PBEsol ΔSCF on r2SCAN+rVV10 geometries gives a Si atom (in C4H12NSi; bonded to N and 2 C, and to 2 Ta of the surface) of reacted SiMe3(NMe2) (split into C4H12NSi (on Ta), CH2 (on Ta) and H (on Ta)) on bare θ-TaN(0001), ending in Ta (at a coverage of 1.12/nm²) (remark: not checked against measurements; the surface is metastable, as it has a lower form; other products may be lower) a core-level Si 2p3/2 binding-energy shift (relative to Si bonded to N and 3 C in gaseous SiMe3(NMe2), after adding the adsorbate-free surface's work function) of -0.51 eV.